DFT results

Calculations on gaseous Me2CO (name: acetone) with B2GP-PLYP-D3(BJ)//ωB97X-D3(BJ) yield a VIE of 9.77 eV and an ionization energy (adiabatic) of 9.63 eV.
With r2SCAN-D4//ωB97X-D3(BJ), we obtain for gaseous Mo(C2H4)(CO)2 (name: dicarbonyl(ethylene)molybdenum) (remark: not checked against measurements) a VIE of 7.46 eV, a vertical electron affinity (VEA) of 1.02 eV, an adiabatic electron affinity (AEA) of 1.16 eV and a first VDE of the corresponding monoanion of 1.79 eV.
With B2GP-PLYP-D3(BJ)//ωB97X-D3(BJ), we obtain for gaseous IrMe(CO) (name: carbonyl(methyl)iridium) (remark: not checked against measurements) a VIE of 8.17 eV, an ionization energy (adiabatic) of 8.14 eV, a vertical electron affinity (VEA) of 0.80 eV and a first VDE of the corresponding monoanion of 2.88 eV.
With PBE0-D3(BJ)//ωB97X-D3(BJ), we obtain for gaseous Sc(SiMe3)Cl2 (name: dichloro(trimethylsilyl)scandium) (remark: not checked against measurements) a VIE of 8.00 eV, an adiabatic ionisation potential (AIP) for forming the rearranged cation of 7.06 eV, a vertical electron affinity (VEA) of 1.38 eV, an adiabatic electron affinity (AEA) of 1.67 eV and a first VDE of the corresponding monoanion of 1.95 eV.